First-principles data

[r2SCAN] Lu₅As₃P (space group P4/nmm, no. 129) (remark: the magnetic order is undecided): largest atomic moment = 0.19 μB, magnetisation = 0.02 T, size of the spin polarisation at Fermi level = 6 %, lead of parallel spins over the best other order = 0.0 meV per magnetic atom
[r²SCAN+U] Ac₂NiFeO₆ (space group R3̄, no. 148): largest atomic moment = 3.73 μB, magnetisation = 0.57 T, size of the spin polarisation at Fermi level = 100 %, lead of parallel spins over the best other order = 33 meV per magnetic atom
[r2SCAN] tetragonal lithium manganese oxide: largest atomic moment = 2.98 μB, magnetisation = 1.17 T
[r2SCAN] KCr₅O₂N₄ (space group P3̄m1, no. 164) (remark: the magnetic order is undecided): largest atomic moment = 2.40 μB, magnetisation = 0.29 T, lead of parallel spins over the best other order = -204 meV per magnetic atom
[r2SCAN] Sr2NiSbO6 (space group R-3): largest atomic moment = 1.01 μB, magnetisation = 0.10 T, size of the spin polarisation at Fermi level = 100 %, lead of parallel spins over the best other order = 20 meV per magnetic atom
[r2SCAN] PrMn₃Te₂O₁₂ (space group P1, no. 1) (remark: 4f moments left out; the magnetic order is undecided): largest atomic moment = 4.20 μB, magnetisation = 0.00 T, lead of parallel spins over the best other order = -5.5 meV per magnetic atom
[r2SCAN] Fe3CoAs4 (space group P21/m): largest atomic moment = 1.97 μB, magnetisation = 0.00 T, size of the spin polarisation at Fermi level = 0.0 %, lead of parallel spins over the best other order = -75 meV per magnetic atom
[r2SCAN] Fe₂ReN₃ (space group P6̄m2, no. 187): largest atomic moment = 3.12 μB, magnetisation = 0.00 T, size of the spin polarisation at Fermi level = 0.0 %, lead of parallel spins over the best other order = -188.5 meV per magnetic atom